DFT-PBE run on Cd6S3Se2Te (P3m1), +1.5% biaxial strain in the (0001) plane finished: energy relative to the unstrained cell = 2.806 meV/atom, mean in-plane stress, positive in tension = 1.121 GPa
PET-MAD-S 1.6 (machine-learned potential) run on Hf2InC MAX phase (P63/mmc), +4.5% biaxial strain in the (0001) plane finished: energy relative to the unstrained cell = 53.43 meV/atom, mean in-plane stress, positive in tension = 10.50 GPa
DFT-PBEsol run on Cd4S2SeTe (P3m1), +3.6% [0001]/[1-100] shear strain finished: energy relative to the unstrained cell = 1.359 meV/atom, shear stress = 0.432 GPa
DFT (r2SCAN) run on CsCu2Cl3 (Cmcm), under biaxial strain of -0.8% in the (001) plane finished: energy relative to the unstrained cell = 0.454 meV/atom, mean in-plane stress, positive in tension = -0.119 GPa
MACE-MPA-0 (machine-learned potential) run on GaAl3N4 (R-3m), +1.5% biaxial strain in the (11-20) plane, other dimensions held finished: energy relative to the unstrained cell = 6.950 meV/atom, mean in-plane stress, positive in tension = 8.267 GPa
RPBE run on Sn3C2Ge (I-4m2), uniaxial [110] strain of +0.75% finished: energy relative to the unstrained cell = 0.276 meV/atom, uniaxial stress, positive in tension = 0.703 GPa
PET-OMat-S (machine-learned potential) run on Nb2PtPdSi2 (Pmn21), under biaxial strain of +3% in the (001) plane finished: energy relative to the unstrained cell = 27.09 meV/atom, mean in-plane stress, positive in tension = 8.951 GPa
CHGNet 0.3.0+D3(BJ) (machine-learned potential) run on W3MoS8 (P-6m2), under biaxial strain of -4.5% in the (0001) plane finished: energy relative to the unstrained cell = 51.67 meV/atom, mean in-plane stress, positive in tension = -10.21 GPa
rigid-ion Morse (force field) run on GeZrO4 (Cmmm), uniaxial [010] strain of +1% finished: energy relative to the unstrained cell = 1.911 meV/atom, uniaxial stress, positive in tension = 5.471 GPa
DFT (LDA) run on HfCl4 (P2/c), +1% uniaxial strain along [100] finished: energy relative to the unstrained cell = 0.205 meV/atom, uniaxial stress, positive in tension = 0.281 GPa
DFT-PBEsol run on YAlSe3 (R32), under biaxial strain of -3% in the (0001) plane finished: energy relative to the unstrained cell = 14.71 meV/atom, mean in-plane stress, positive in tension = -3.270 GPa
DFT (LDA) run on CdI2-type nickel dioxide, under biaxial strain of +1% in the (0001) plane finished: energy relative to the unstrained cell = 2.636 meV/atom, mean in-plane stress, positive in tension = 4.691 GPa
rigid-ion Morse (force field) run on GeSiO4 (Cmmm), uniaxially strained by +2.4% along [100], zero transverse strain finished: energy relative to the unstrained cell = 6.811 meV/atom, uniaxial stress, positive in tension = 9.828 GPa
SevenNet-l3i5 (machine-learned potential) run on tantalum pentoxide (Cmmm), uniaxial [010] strain of +0.8% finished: energy relative to the unstrained cell = 0.684 meV/atom, uniaxial stress, positive in tension = 1.927 GPa
GFN1-xTB (tight binding) run on Ga3AlPAs3 (R3m), under biaxial strain of +2% in the (0001) plane finished: energy relative to the unstrained cell = 7.062 meV/atom, mean in-plane stress, positive in tension = 2.386 GPa
GFN1-xTB (tight binding) run on AlB4N4P (R3m), +0.75% biaxial strain in the (0001) plane finished: energy relative to the unstrained cell = 1.168 meV/atom, mean in-plane stress, positive in tension = 3.286 GPa
DFT (r2SCAN) run on zinc-blende mercury selenide (F-43m), ε_biax = +2.4% in the (111) plane, all other strains zero finished: energy relative to the unstrained cell = 11.44 meV/atom, mean in-plane stress, positive in tension = 2.460 GPa
PET-MAD-S 1.6 (machine-learned potential) run on NbBi (I41md), under biaxial strain of +0.8% in the (001) plane finished: energy relative to the unstrained cell = 2.204 meV/atom, mean in-plane stress, positive in tension = 1.897 GPa
DFT-PBEsol run on Ag3Al5 (Amm2), +2.25% uniaxial strain along [001] (remark: doubtful) finished: energy relative to the unstrained cell = 1.752 meV/atom
CHGNet 0.3.0 (machine-learned potential) run on Sr2TiNbO6 (P4/mmm), +1.6% biaxial strain in the (100) plane finished: energy relative to the unstrained cell = 5.081 meV/atom, mean in-plane stress, positive in tension = 3.845 GPa
PET-OMat-S (machine-learned potential) run on ScInN2 (R-3m), under biaxial strain of +3.6% in the (0001) plane finished: energy relative to the unstrained cell = 37.73 meV/atom, mean in-plane stress, positive in tension = 12.88 GPa
MACE-MPA-0 (machine-learned potential) run on SrCaRu2O6 (Amm2), -1% uniaxial strain along [010] finished: energy relative to the unstrained cell = 0.855 meV/atom, uniaxial stress, positive in tension = -2.234 GPa
DFT-PBEsol run on CeHf3Si4 (Pm), uniaxial [100] strain of -1% finished: energy relative to the unstrained cell = 1.268 meV/atom, uniaxial stress, positive in tension = -2.217 GPa
PET-MAD-S 1.6 (machine-learned potential) run on sederholmite (nickel selenide), under biaxial strain of -2% in the (11-20) plane finished: energy relative to the unstrained cell = 4.641 meV/atom, mean in-plane stress, positive in tension = -2.626 GPa
r²SCAN+rVV10 run on 2H-WSSe, +1.5% [1-100]/[11-20] shear strain finished: energy relative to the unstrained cell = 1.209 meV/atom, shear stress = 1.332 GPa
DFT-PBEsol run on Al2PAs (R3m), under biaxial strain of +1.5% in the (11-20) plane finished: energy relative to the unstrained cell = 4.742 meV/atom, mean in-plane stress, positive in tension = 2.359 GPa
MACE-MPA-0 (machine-learned potential) run on delta-tungsten mononitride (P-6m2), uniaxially strained by +1.5% along [11-20], zero transverse strain finished: energy relative to the unstrained cell = 5.174 meV/atom, uniaxial stress, positive in tension = 10.83 GPa
PET-OMat-S (machine-learned potential) run on TiSi6C7 (R3m), uniaxial [0001] strain of -1.5% finished: energy relative to the unstrained cell = 3.489 meV/atom, uniaxial stress, positive in tension = -6.885 GPa
DFT-PBE run on β-sodium disulfide, under biaxial strain of +3% in the (0001) plane finished: energy relative to the unstrained cell = 8.710 meV/atom, mean in-plane stress, positive in tension = 1.938 GPa
MACE-MPA-0 (machine-learned potential) run on TiGeSi (Fdd2), +1% uniaxial strain along [010] finished: energy relative to the unstrained cell = 1.336 meV/atom, uniaxial stress, positive in tension = 2.829 GPa
DFT-PBE run on SrCaMoWO8 (I-4), under biaxial strain of +1% in the (001) plane finished: energy relative to the unstrained cell = 0.915 meV/atom, mean in-plane stress, positive in tension = 1.217 GPa
MACE-MPA-0 (machine-learned potential) run on Pb2ZrSnO6 (R3m), ε_biax = +1.6% in the (0001) plane, all other strains zero finished: energy relative to the unstrained cell = 6.838 meV/atom, mean in-plane stress, positive in tension = 4.448 GPa